Ni-Pd-Pt-Al compound NiPdPtAl [Pmmm]
functional: r²SCAN
shear modulus: 87.5 GPa
Young's modulus: 230 GPa
Poisson ratio: 0.31
density: 12 g/cm³
hydrostatic bulk modulus: 206 GPa
universal anisotropy index: 0.94

Ba$_4$BiSbO [Cmcm]
functional: r2SCAN+rVV10
energy above hull: 7 meV/atom
cohesive energy: 4.21 eV/atom
density: 5.83 g/cm³
formation energy with spin-orbit coupling: -1.761 eV/atom

C12H7NO3 [P-1]
functional: r2SCAN+rVV10
hole mass (at 16° from the normal to the ac plane): 4.2 m_e
hole mass (at 18° from a): 12 m_e
hole mass (at 12° from c): 23 m_e

zirconium cobalt arsenide (ZrCoAs) [Pnma]
functional: r²SCAN
mean Bader basin volume (Zr): 13.7 Å³
mean Bader basin volume (Co): 12.8 Å³
mean Bader basin volume (As): 18.7 Å³

LaSnS [P4/nmm]
functional: r2SCAN+rVV10
unscreened plasma energy of free electrons: 5.11 eV
least unscreened plasma energy over polarisations: 1.49 eV
lowest plasmon: 13.71 eV
sunlight absorbed by an opaque piece: 49 %
daylight through a 10 nm film: 52 %
width of hyperbolic range: 0.51 eV

PaS2Cl [Cmcm]
functional: r2SCAN+rVV10
field gradient Vzz (S): -1.44 ×10²¹ V/m²
field gradient's asymmetry (S): 0.85
quadrupole coupling size (S): 2.42 MHz
highest NQR line (S): 1.35 MHz
field gradient Vzz (Cl): -9.39 ×10²¹ V/m²
field gradient's asymmetry (Cl): 0.00

strontium platinum indium arsenide (Sr$_2$Pt$_4$InAs$_3$) [P$\bar{4}$m2]
functional: r²SCAN
states at the Fermi level: 0.53 per eV per atom

silver lead plutonium chloride (AgPbPuCl$_6$) [P4$_2$nm]
functional: r2SCAN+U
site moments (Pu): 4.73 μB

Y-Ni-Ru-Ga compound Y$_2$NiRuGa$_4$ [Amm2]
functional: r²SCAN
interband ε2 (0.5 eV): 88
interband ε2 (0.75 eV): 41
interband ε2 (1 eV): 30
interband ε2 (1.25 eV): 23
interband ε2 (1.5 eV): 19
interband ε2 (2 eV): 19

C$_{15}$H$_{13}$CdN$_3$O$_5$S [P$\bar{1}$]
functional: r2SCAN+rVV10
field gradient Vzz (Cd): 9.93 ×10²¹ V/m²
field gradient's asymmetry (Cd): 0.37
field gradient Vzz (S): -1.52 ×10²¹ V/m²
field gradient's asymmetry (S): 0.81
quadrupole coupling size (S): 2.55 MHz
highest NQR line (S): 1.41 MHz

Ag-Au compound Ag$_4$Au$_5$ [I4/mmm]
functional: r²SCAN
states at the Fermi level: 0.24 per eV per atom

potassium holmium bismuth sulfide (K$_2$HoBiS$_4$) [P2/m]
functional: r2SCAN+rVV10 shifted to the HSE06 gap
remark: 4f levels left out
onset of direct absorption at 1 per μm: 3.14 eV
computed onset above band gap: 0.30 eV
onset of direct absorption at 10 per μm: 3.72 eV
direct absorption at 589 nm: 0.00 per μm
efficiency of an ideal solar cell 0.5 μm thick by direct absorption: 3.1 %

Ti$_2$MnNiRh$_2$Al$_2$ [P$\bar{4}$m2]
functional: r²SCAN
field gradient Vzz (Ti): -1.10 ×10²¹ V/m²
field gradient's asymmetry (Ti): 0.99
quadrupole coupling size (Ti): 6.55 MHz
highest NQR line (Ti): 1.26 MHz
field gradient Vzz (Mn): -1.08 ×10²¹ V/m²
field gradient's asymmetry (Mn): 0.00

francium mercury selenide (Fr$_2$HgSe$_2$) [Pbam]
functional: r2SCAN+rVV10
mean Bader charge (Fr): 0.79 e
mean Bader charge (Hg): 0.17 e
mean Bader charge (Se): -0.88 e

NbRuGe [Pnma]
functional: r²SCAN
interband ε2 (0.5 eV): 24
interband ε2 (0.75 eV): 33
interband ε2 (1 eV): 44
interband ε2 (1.25 eV): 44
interband ε2 (1.5 eV): 31
interband ε2 (2 eV): 27

platinum tin sulfide (PtSnS) [Pca2$_1$]
functional: r²SCAN
mean Bader charge (Pt): -0.46 e
mean Bader charge (Sn): 1.07 e
mean Bader charge (S): -0.61 e

Cu-Ag-Au-Zn compound CuAgAuZn$_3$ [P2$_1$/m]
functional: r²SCAN
formation energy: 0.0 eV per atom

Li-Hf-Al compound Li$_2$HfAl$_9$ [P4/mmm]
functional: r²SCAN
states at Fermi level with spin-orbit coupling: 0.29 per eV per atom
cohesive energy with spin-orbit coupling: 3.66 eV/atom

Na-Eu-Pd compound NaEuPd$_4$ [F$\bar{4}$3m]
functional: r²SCAN
site moments (Eu): 6.73 μB
site moments (Pd): -0.05 μB

Ti-Ru-Sn compound Ti$_2$Ru$_3$Sn [P4/mmm]
functional: r²SCAN
mean interband ε2 from 800 to 2500 nm: 19

Y-Sc-Ni compound YScNi$_{10}$ [Pmmm]
functional: r²SCAN
field gradient Vzz (Y): 6.72 ×10²¹ V/m²
field gradient's asymmetry (Y): 0.07
field gradient Vzz (Sc): 3.99 ×10²¹ V/m²
field gradient's asymmetry (Sc): 0.03
quadrupole coupling size (Sc): 21.3 MHz
highest NQR line (Sc): 4.55 MHz

nickel boride (NiB) [I4$_1$/amd]
functional: r²SCAN
mean Bader basin volume (Ni): 8.9 Å³
mean Bader basin volume (B): 6.9 Å³

Tl$_3$NdSb$_2$Se$_6$ [C2/m]
functional: r2SCAN+rVV10
electron effective mass: 0.20 electron masses

Sr-Rh-Pt compound Sr$_6$RhPt$_2$ [P$\bar{3}$1m]
functional: r²SCAN
reflectance (450 nm): 34 %
reflectance (550 nm): 43 %
reflectance (633 nm): 48 %
reflectance (650 nm): 49 %

Ni-Pt-Zn compound Ni$_2$PtZn$_4$ [I4/mmm]
functional: r²SCAN
reflectance (450 nm): 47 %
reflectance (550 nm): 61 %
reflectance (633 nm): 69 %
reflectance (650 nm): 70 %

CaZnAl [C2/m]
functional: r²SCAN
volume: 21 Å³ per atom

SrCaCo [C2/m]
functional: r2SCAN+rVV10
remark: metallic, and in good metals electrons carry most of the heat
bulk over shear modulus: 1.82
longitudinal sound speed: 3.25 km/s
transverse sound speed: 1.83 km/s
mean sound speed: 2.04 km/s
Debye temperature: 187 K
minimum lattice thermal conductivity: 0.37 W/(m K)

vanadium aluminum germanide (V$_6$AlGe) [Pm$\bar{3}$]
functional: r²SCAN
states at the Fermi level per eV per atom of its element (V 3d): 1.28
states at the Fermi level per eV per atom of its element (Al 3p): 0.23
states at the Fermi level per eV per atom of its element (Ge 4s): 0.019
states at the Fermi level per eV per atom of its element (Ge 4p): 0.17

lanthanum scandium oxide (La$_3$ScO) [Pm$\bar{3}$m]
functional: r2SCAN+rVV10
shear modulus: 31.7 GPa
Young's modulus: 80.7 GPa
Poisson ratio: 0.27
density: 5.97 g/cm³
hydrostatic bulk modulus: 59.5 GPa
universal anisotropy index: 0.11

Mn-Pd-Al compound Mn$_3$PdAl$_4$ [Pmmm]
functional: r²SCAN
resistivity times mean free path along worst axis: 34.9 ×10⁻¹⁶ Ω m²

Sc$_6$AsP$_5$ [C2/m]
functional: r²SCAN
absorption of a small sphere in water (400 to 700 nm): 13 μm²/μm³
absorption of a small sphere in water (700 to 1350 nm): 3.9 μm²/μm³

KTlSiSe3 [C2/m]
functional: r2SCAN+rVV10
mean Bader charge (K): 0.83 e
mean Bader charge (Tl): 0.55 e
mean Bader charge (Si): 2.22 e
mean Bader charge (Se): -1.20 e